We ran GGA-PBEsol on MgGeSb2 (Pna21, #33) and found that its d_max from Ge to its first coordination shell is 2.660 angstrom.